Computed values

monoclinic ZrO2, F_{i}–Ge_{Zr} complex, charge 0, spin 1/2, about C1 symmetry, nucleus: Zr with 7 O at 2.08 to 2.36 Å and 1 F at 2.15 Å, 2.21 Å from the atom with the most spin by r²SCAN on HSE06 geometries (remark: a lower, rearranged state exists; the isotropic part is numerically unsure by about 3 MHz; the isotropic part lacks core polarization; in a test radical the isotropic part was over 25% off the all-electron value) => a_iso(⁹¹Zr) 11.4 MHz